Simulation summary

[HISS] gittinsite (CaZrSi₂O₇), Ge atom occupying a Si lattice site, site fraction 1/6 (remark: doubtful: the cell isn't fully relaxed): calculated maximum bandgap in the neighbourhood of the Fermi energy = 7.599 eV, calculated highest occupied to lowest unoccupied eigenvalue gap = 7.599 eV
[HSE06+D3(BJ)] HfZrV₂S₈ (#12): magnetization M = 0.17 μB/atom
[PBEsol] MoPtNi₂ (#139), (100) face, thickness t = 9.3 Å: work function = 4.97 eV
[HSE06+D3(BJ)] TeS (C2): calculated E_g = 1.17 eV
[rev-vdW-DF2] TaIr₃ (#166), (0001) face, thickness t = 4.5 Å: calculated E_g = 0.00 eV
[PBEsol] Cd₂ZnS₂Se (#36): G_Hill = 20.53 GPa, Young's modulus E in the Hill approximation = 55.58 GPa, ν_H = 0.353, polycrystalline longitudinal sound velocity = 4.247 km s⁻¹, shear sound speed (polycrystalline) = 2.022 km s⁻¹, Debye temperature derived from elastic moduli = 235.2 K
[PBEsol] MgZn₂Te₃ (#119), neutral Te vacancy (next to 4 Zn), 30-atom host supercell, chemical potentials taken from the elemental phases: E_f = 3.08 eV
[HSE06] La₄PtSeS₂ (#10), N atom occupying a S lattice site (site 1 of 2), site fraction 1/8: N(E) within ~0.4 eV of E_F = 0.488 states/eV per atom
[r2SCAN+SOC] Heusler ScPd₂Al: calculated E_g = 0.00 eV
[r2SCAN] Zr₂Cu₂GeSiP₂ (#115): length of lattice vector a = 3.606 Å, c = 9.504 Å
[HSE06] InAl₃PAs₃ (#156), S atom occupying a P lattice site (next to 3 Al and 1 In), site fraction 1/6 (remark: doubtful: it includes the strain energy of another functional's geometry): energy of substitution = 0.82 eV
[MACE-MPA-0 (machine-learned potential)] Pd₃Se₂ (#63): E_form = -0.22 eV per atom
[r2SCAN+rVV10] Nb5Cr4Fe (P4/mmm), (110) surface, 6.5 Å film: N(E) within ~0.2 eV of E_F = 0.834 states/eV per atom, spin polarization P close to the Fermi level = -28.47 %, max. atomic spin moment m_s = 2.773 μ_B
[r2SCAN+SOC] monoclinic As2Se3 (P21/c), Cl substituting for Se (site 1 of 3), 1 in 24 (remark: doubtful: it includes the strain energy of another functional's geometry): energy of substitution = 0.41 eV
[r2SCAN] Sc₂Zn (#139): N(E) within ~0.2 eV of E_F = 1.233 states/eV per atom, mean carrier speed at the Fermi energy = 2.041 10⁵ m/s
[r2SCAN+D3(BJ)-ATM+SOC] In₆TeS₂Se₃, Cl atom occupying a Se lattice site (site 1 of 3) in a sheet, 16.7% Cl-doped: calculated maximum bandgap in the neighbourhood of the Fermi energy = 1.715 eV, calculated highest occupied to lowest unoccupied eigenvalue gap = 0.000 eV
[SevenNet-l3i5+D3(BJ) (machine-learned potential)] ScGa₂AlO₆ (#15): G_Hill = 75.53 GPa, Young's modulus E in the Hill approximation = 197.1 GPa, ν_H = 0.305
[r2SCAN] ordered Ba₀.₇₅Sr₀.₂₅Mg₂ (#156), La atom occupying a Ba lattice site (next to 3 Ba, 12 Mg and 1 Sr), site fraction 1/9: energy of substitution = 0.07 eV
[HSE06] MgAlB4 (P6/mmm), Sn substituting for Mg, 1 in 4: N(E) within ~0.4 eV of E_F = 0.090 states/eV per atom
[r2SCAN] Mg8Pt2Ni (C2/m): length of lattice vector a = 15.14 Å, unit-cell parameter b = 4.473 Å, c = 6.265 Å, density ρ = 5.393 g/cc, mean nearest-neighbour (NN) spacing = 2.643 Å, lattice angle β of the conventional cell = 111.0 deg
[r2SCAN] NaHF₂ (#166): calculated maximum bandgap in the neighbourhood of the Fermi energy = 7.866 eV, calculated highest occupied to lowest unoccupied eigenvalue gap = 7.866 eV
[OFR2] TaMoS₂Te₂ (#6), neutral interstitial Mo, 24-atom host supercell, chemical potentials taken from the elemental phases (remark: doubtful: it includes the strain energy of another functional's geometry): E_f = 1.29 eV
[LDA] Sc6ZnBi2 (P-62m), (10-10) surface, 13.5 Å film: N(E) within ~0.2 eV of E_F = 1.691 states/eV per atom
[PBEsol] Ba2Au2Sn (Immm), (010) surface, 6.4 Å film: surface formation energy = 0.50 J m⁻²
[HSE06] Nb4Co4SiGe3 (P-43m): G_Hill = 117.7 GPa, Young's modulus E in the Hill approximation = 297.4 GPa, mixing energy relative to NbCoGe and NbCoSi in the F4̄3m structure = 0.766 meV per atom, ν_H = 0.264, polycrystalline longitudinal sound velocity = 6.771 km s⁻¹, shear sound speed (polycrystalline) = 3.836 km s⁻¹
[LDA] Al3In2GaP4As2 (Cm) (remark: doubtful: it includes the strain energy of another functional's geometry): E_form = -0.40 eV per atom
[PBEsol] Rb₄PbBr₆ (#167), neutral Rb vacancy (6-fold site), 44 atoms per supercell (remark: doubtful: the moment doesn't fit the electron count, so bands are partly filled on this k-mesh): calculated maximum bandgap in the neighbourhood of the Fermi energy = 3.769 eV, calculated highest occupied to lowest unoccupied eigenvalue gap = 0.000 eV
[PBEsol] SrAg₄Zn (#187): mean atomic volume = 20.4 A^3/atom
[r2SCAN] TaNb4TiC3 (Cm), neutral Ta vacancy, 36-atom cell, from the pure elements: E_f = 5.21 eV
[HSEsol] MgSc₂MnO₆ (#148), (112̄0) face, thickness t = 10.5 Å: electron affinity (EA) = 4.02 eV
[r2SCAN] Mg₂PdSn₂ (#141), (101) face, thickness t = 9.1 Å: calculated E_g = 0.00 eV
[PBEsol] CdSn₄Se₅ (#87), (110) face, thickness t = 13.2 Å: surface formation energy = 0.30 J m⁻²